Within PBEsol, harmonic, hcp iron (remark: relaxed again to a c axis 13% shorter than its try's) is found to have a lowest non-acoustic phonon frequency at Γ using the PBEsol functional (negative values denote imaginary modes) of 249 cm^-1, a PBEsol maximum zone-center phonon frequency without the nonanalytic term of 340 cm^-1, a minimum phonon wavenumber over wave vectors that double the unit cell (DFT-PBEsol, negative when imaginary) of 173 cm^-1, a most negative imaginary-mode wavenumber calculated with the PBEsol functional (0 if none) of 0 cm^-1, a maximum phonon frequency (PBEsol) of 344 cm^-1 and an average phonon frequency (PBEsol) of 260 cm^-1.
Within PBEsol, harmonic, La2TaN3 (Immm) is found to have a lowest non-acoustic phonon frequency at Γ using the PBEsol functional (negative values denote imaginary modes) of 102 cm^-1, a PBEsol maximum zone-center phonon frequency without the nonanalytic term of 627 cm^-1, a minimum phonon wavenumber over wave vectors that double the unit cell (DFT-PBEsol, negative when imaginary) of -56 cm^-1, a most negative imaginary-mode wavenumber calculated with the PBEsol functional (0 if none) of -57 cm^-1 and a maximum phonon frequency (PBEsol) of 828 cm^-1.
YTa3N6 (P2_1/m, No. 11) was studied in PBEsol, harmonic, where its lowest non-acoustic phonon frequency at Γ using the PBEsol functional (negative values denote imaginary modes) equals 36 cm^-1, its PBEsol maximum zone-center phonon frequency without the nonanalytic term equals 795 cm^-1, its minimum phonon wavenumber over wave vectors that double the unit cell (DFT-PBEsol, negative when imaginary) equals 29 cm^-1, its most negative imaginary-mode wavenumber calculated with the PBEsol functional (0 if none) equals 0 cm^-1, its maximum phonon frequency (PBEsol) equals 797 cm^-1 and its average phonon frequency (PBEsol) equals 378 cm^-1.
ThCu2Ge2 (I4/mmm, No. 139) was studied in PBEsol, harmonic, where its lowest non-acoustic phonon frequency at Γ using the PBEsol functional (negative values denote imaginary modes) equals -41 cm^-1, its PBEsol maximum zone-center phonon frequency without the nonanalytic term equals 252 cm^-1, its minimum phonon wavenumber over wave vectors that double the unit cell (DFT-PBEsol, negative when imaginary) equals 19 cm^-1, its most negative imaginary-mode wavenumber calculated with the PBEsol functional (0 if none) equals -41 cm^-1 and its maximum phonon frequency (PBEsol) equals 263 cm^-1.